DFT results

When substitutional vanadium on the Ta site (10-fold site) in Ni3 Ta2 (P4/nmm) (sublattice concentration 1/16) is calculated with r²SCAN, the lattice constant a is 3.131 Å, the lattice constant c is 13.59 Å, the mean distance from the doped site to its 10 nearest neighbours is 2.519 Å and the change in volume per atom is -0.852 %.
When a neutral Ta vacancy defect (next to 3 Se and 3 Te) in Se2 Ta1 Te2 W1 (P3m1) (supercell size: 36 atoms) is calculated with r2SCAN+rVV10, the mean outward shift of the defect site's first shell of neighbours is 0.052 Å and the largest shift of a host atom is 0.203 Å.
When Rh2 Sn2 Sr1 (100) (I4/mmm) (t_film = 8.8 Å) is calculated with HISS (remark: doubtful: it includes the strain energy of another functional's geometry), the surface energy is 1.18 J/m2.
When Cs2 Pt3 Te4 (110) (Fmmm) (t_film = 6.0 Å) is calculated with r²SCAN, the work function is 3.19 eV.
We ran MS0 on Cs1 I3 Zn1 (C2/m) and found that its calculated band gap is 3.65 eV.
We ran HSE06+D3 on Al1 Cl1 S1 (P3m1) and found that its lattice constant a is 3.624 Å, its lattice constant c is 6.325 Å, its density is 2.181 g/cm³, its mean distance to the nearest neighbour is 2.150 Å and its mean spacing of the layers is 6.325 Å. Experiment gives Al1 Cl1 S1 (orthorhombic) a density of 1.87 g/cm³.
When substitutional S on the O site (4-fold site) in Gd1 K1 Na1 O5 Ta1 (P4/nmm) (sublattice concentration 1/20) is calculated with PBEsol, the net spin moment of the cell is 28 μB and the largest spin moment on one atom is 6.869 μB.
We ran r²SCAN on Ba1 Ni1 O2 (100) (Cmcm) (t_film = 5.6 Å) and found that its mean distance to the nearest neighbour is 1.999 Å, its distance between the film's outermost nuclei is 4.220 Å and its shortest distance between two atoms is 1.788 Å.
When Al2 Au4 Cu1 Mg1 (10-10) (R-3m) (t_film = 6.4 Å) is calculated with r²SCAN, the mean distance to the nearest neighbour is 2.585 Å, the distance between the film's outermost nuclei is 5.591 Å and the shortest distance between two atoms is 2.497 Å.
We ran rVV10 on substitutional Cu on the Ti site in S3 Ti1 (P2_1/m) (sublattice concentration 1/8) and found that its substitution energy is 5.00 eV.
We ran BEEF-vdW on S3 Se2 Te1 Ti3 (P1) and found that its volume is 23.4 Å³/atom.
When a neutral Ga-on-Sb antisite in Y8GaSb3Te4 (R-3m) (32-atom cell) is calculated with PBEsol, the density of states within about 0.4 eV of the Fermi level is 0.340 states/eV per atom.